Calculated properties

Ti (0001) coating on anti-rutile-structured Ti$_2$N (110) by r2SCAN+rVV10 -> work of separation 4.40 J/m², work of adhesion (at most twice the metal's surface energy) 4.40 J/m², contact angle 33.8 degrees, spacing 1.52 Å
antifluorite Li$_2$O (111)/hexagonal WSe$_2$ (0001) by r2SCAN+rVV10 -> work of separation 0.361 J/m², shortest distance across 3.12 Å, interface dipole -0.617 eV
cubic SrF$_2$ (111)/orthorhombic BaCO$_3$ (100) by r2SCAN+rVV10 -> work of separation 0.477 J/m², shortest distance across 2.55 Å, interface dipole 0.438 eV
monoclinic HfZrO$_4$ (001) [ferroelectric hafnia (100)]/orthorhombic GeS (001) by r2SCAN+rVV10 -> work of separation 0.455 J/m², shortest distance across 2.63 Å, interface dipole 0.612 eV
InSe (0001) (P6$_3$/mmc)/apatite Ca$_5$P$_3$O$_{12}$F (11$\bar{2}$0) by r2SCAN+rVV10 -> work of separation 0.274 J/m², shortest distance across 2.89 Å, interface dipole 0.214 eV
tetragonal CuAlS$_2$ (110)/cubic GaP (110) by r2SCAN+rVV10 -> work of separation 1.65 J/m², shortest distance across 2.23 Å, interface dipole 0.137 eV
tetragonal Sn (101)/zircon-type HfSiO$_4$ (100) by r2SCAN+rVV10 (remark: this method failed a lab check: work of separation) -> work of separation 0.678 J/m²
4H SiC (10$\bar{1}$0)/TiO$_2$ (110) (P4$_2$/mnm) by r2SCAN+rVV10 -> work of separation 1.54 J/m², shortest distance across 1.47 Å, interface dipole 0.171 eV
hexagonal Ru (0001)/hexagonal Hf$_5$Si$_3$ (0001) by r2SCAN+rVV10 -> work of separation 4.42 J/m², shortest distance across 2.38 Å, contact potential 1.02 eV
rhombohedral Y$_2$C (0001)/hexagonal SrAg$_5$ (0001) by r2SCAN+rVV10 -> work of separation 2.12 J/m², shortest distance across 2.88 Å, contact potential -0.299 eV
cubic SrCl$_2$ (110)/spinel ZnAl$_2$S$_4$ (100), fit 2 by r2SCAN+rVV10 -> work of separation 0.354 J/m², shortest distance across 2.23 Å, interface dipole -1.34 eV
cubic ZnSe (100)/tetragonal SrWO$_4$ (001) by r2SCAN+rVV10 -> work of separation 0.764 J/m², shortest distance across 2.18 Å, interface dipole 1.01 eV
tetragonal ZrH$_2$ (112)/rhombohedral GaF$_3$ (01$\bar{1}$2) by r2SCAN+rVV10 (remark: this method failed a lab check: work of separation) -> work of separation 1.64 J/m²
B2 TbMg (110)/cubic ZrN (100) by r2SCAN+rVV10 -> work of separation 2.28 J/m², shortest distance across 2.26 Å, contact potential 1.47 eV
hexagonal TaS$_2$ (0001)/hexagonal Ti$_5$Si$_3$ (10$\bar{1}$1) by r2SCAN+rVV10 -> work of separation 2.47 J/m², shortest distance across 2.27 Å, contact potential 2.63 eV
Ru (0001) coating on δ-MoN-structured MoN (10$\bar{1}$1) by r2SCAN+rVV10 -> work of separation 3.98 J/m², work of adhesion (at most twice the metal's surface energy) 3.98 J/m², contact angle 76.9 degrees, spacing 1.73 Å